Al3Sc (space group Pm-3m), Mo on Al's site by PBEsol + defect scattering theory (remark: not checked against measurements) -> residual resistivity per atomic percent in the dilute limit 29.2 μΩ cm per at.%
clean Si0.5Ge0.5(001)-2×1, strained to the lattice of Si (−2.0%), reaction SiH2Cl2(g) → SiHCl2* + H* (dissociative adsorption) at the two atoms of one dimer (bare Si and bare Si), 2.36 nm² cell by transition-state theory on RPBE//r2SCAN+rVV10 (remark: r2SCAN+rVV10 missed its lab check on barriers; one random arrangement of the alloy) -> log rate (base 10, s⁻¹ per free site) with the gas at 1 Torr as the initial state, at 400 °C -2.6, log rate (base 10, s⁻¹ per free site) with the gas at 1 Torr as the initial state, at 600 °C -1.7, log rate (base 10, s⁻¹ per free site) with the gas at 1 Torr as the initial state, at 800 °C -1.1, log rate (base 10, s⁻¹ per free site) with the gas at 1 Torr as the initial state, at 1000 °C -0.6
hcp Co (space group #194), Mo at a substitutional site by GGA-PBEsol (remark: the same calculation in RPBE missed its lab check) -> algebraically smallest eigenvalue of Pij, the elastic dipole tensor (positive if the crystal expands) 3.5 eV, P2, elastic dipole tensor eigenvalue with P1 ≤ P2 ≤ P3 (positive for expansion) 5.3 eV, highest principal component of the elastic dipole tensor, P_max (positive for expansion of the host) 5.3 eV
O3 on amorphous Al2O3 with 7.2 OH/nm², coverage 0.90 per nm², intact by ωB97M-V//r2SCAN+rVV10 (remark: not checked against measurements; one small patch, and a learned potential made the glass; the surface is metastable, as it has a lower form) -> adsorption energy E_ads (negative = exothermic) -0.44 eV
one Li atom on free-standing graphene with a single C vacancy, at 6% biaxial tension by HSE06+rVV10 on r2SCAN+rVV10 geometries (remark: not checked against measurements; leaving the opening costs more) -> permeation barrier across the sheet, referenced to the landing site 1.06 eV
c-BAs, Mg replacing B, charge -1, no free-carrier scattering, 1e20 defects/cm³ by PBEsol (partly with r2SCAN force constants) + T-matrix and Boltzmann transport (remark: the same calculation in r2SCAN missed its lab check on dopants that give free carriers) -> phonon thermal conductivity kph at 300 K for a Casimir length of 20 nm 16.7 W/mK, phonon thermal conductivity kph at 300 K for a Casimir length of 100 nm 39.7 W/mK, phonon thermal conductivity kph at 300 K for a Casimir length of 1000 nm 70.6 W/mK
a-InGaZnO (In:Ga:Zn = 2:2:1), O atom (bonded to 3 Ga at 1.82 to 2.16 Å), defect-free, quenched sample 7 by LAK on r2SCAN geometries (remark: such values missed their lab check; a learned potential made the glass) -> ¹⁷O C_Q 4.47 MHz
the gas-phase ion-pair formation e⁻ + HfCl4(SMe2) → HfCl4⁻ + Me2S⁺ + e⁻ by ωB97M-V//ωB97X-D3(BJ) (remark: not checked against measurements) -> 0 K thermochemical threshold energy 8.17 eV
non-crystalline SrTiO3, reaction Sr-O + H2O → Sr-OH + H-O of one molecule with one Sr-O bond, at one 2.59 Å bond picked as typical, with the attacked Sr bonded to 7 O, and the leaving O to 1 Ti and 3 Sr at angles of 106°, 110° and 118° to the bond, at the transition state by r2SCAN+rVV10 (remark: a learned potential made the glass; other bonds change too; the attacked bond doesn't fully break) -> imaginary frequency (rest of the glass fixed) 286 cm⁻¹, Sr–O distance (attacked atom to leaving atom) 2.75 Å, Sr–O distance (attacked atom to the molecule's O) 2.77 Å, distance between the O of the molecule and the transferred H 1.19 Å, r(leaving O···transferred H) 1.24 Å
amorphous ternary oxide containing indium and zinc in a mole ratio of 1 to 3, Zn atom (with a share of the trapped electrons; neighbours O at 1.95 and 1.96 Å; nearest metal In at 2.72 Å; 1.53 Å from the defect) at an O vacancy holding one H (charge -1; as H on metal; the missing O was bonded to 1 In and 3 Zn; nearest metals Zn at 1.5 Å, Zn at 2.0 Å, Zn at 2.1 Å, In at 2.1 Å and In at 3.5 Å) by LAK ΔSCF on r2SCAN geometries (remark: not checked against measurements; a learned potential made the glass; it may ionize in a larger cell; metals trap two of the electrons, and in HSE06 such forms are almost never as stable as charge +1; without the cell's charged background, about 0.2 eV higher per unit of positive charge) -> Zn 2p chemical shift in binding energy, referenced to the average of all Zn sites in the defect-free film 0.19 eV
a-InGaZnO (In:Ga:Zn = 10:1:1), O atom (bonded to 4 In at 2.09 to 2.29 Å), defect-free, quenched sample 2 by r2SCAN with semicore states (remark: such values missed their lab check; a learned potential made the glass) -> ¹⁷O C_Q -2.95 MHz
GaAs, P replacing Ga, charge +1, Td symmetry, local vibrational mode: the only one, 3-fold degenerate by r²SCAN (remark: the cell may be too small; may lie within the host's longitudinal optical band) -> fractional contribution of the defect's phosphorus atom to the kinetic energy of the mode 0.65, normalized kinetic energy distribution (KED) weight in the mode for a neighboring As atom 2.45 Å away from the defect's P 0.04, fraction of the mode's kinetic energy on an As atom 2.46 Å from the defect's P (largest fraction among 3 such atoms) 0.04, fraction of the mode's kinetic energy on an As atom 2.46 Å from the defect's P (2nd largest fraction among 3 such atoms) 0.04, fraction of the mode's kinetic energy on an As atom 2.46 Å from the defect's P (3rd largest fraction among 3 such atoms) 0.04
amorphous In-Ga oxide (In:Ga = 1:1), O atom (neighbours Ga at 1.83 Å (which has 3 O), In at 2.24 Å (6 O), In at 2.36 Å (7 O), In at 2.59 Å (6 O); 2.9 Å from the defect) at an O vacancy (charge +1; the missing O was bonded to 1 In and 2 Ga; nearest metals Ga at 1.7 Å, Ga at 1.7 Å, In at 2.6 Å, In at 3.6 Å and In at 3.9 Å) by r²SCAN (remark: a learned potential made the glass; this form is never the stable one in HSE06) -> s contribution to the local spin moment in the PAW sphere 0.005 electrons, p contribution to the atom's net spin in its projector augmented-wave (PAW) sphere 0.108 electrons
the reaction Al(iPr-amd)(C2H5)* → Al(iPr-amd)* + C2H5* on Al-terminated θ-CuAl2(001), iPr-amd: N,N'-diisopropylacetamidinate by r2SCAN+rVV10//rev-vdW-DF2 (remark: the same calculation in rev-vdW-DF2 missed its lab check; the saddle has no imaginary mode on a rigid slab) -> transition-state energy relative to the adsorbed reactant 0.59 eV
gaseous InMe3(CO), name: carbonyltrimethylindium by binary-encounter-Bethe (BEB) theory on Hartree-Fock orbitals with an ωB97M-V threshold (remark: not checked against measurements) -> total electron impact ionisation cross-section at 70 eV 16.1 Å², total electron impact ionisation cross-section at 100 eV 15.7 Å², total electron impact ionisation cross-section at 200 eV 12.7 Å², total electron impact ionisation cross-section at 500 eV 7.67 Å², total electron impact ionisation cross-section at 1000 eV 4.71 Å²
a single Ru adatom on two layers of pseudomorphic Pt on Ir(111) by transition-state theory on r2SCAN+rVV10 (remark: not checked against measurements; the added element's arrangement is assumed; only a scale, as the barrier is under 3 kT) -> per-path rate constant for hopping in the lowest-barrier direction at 400 °C 1.3e+11 s⁻¹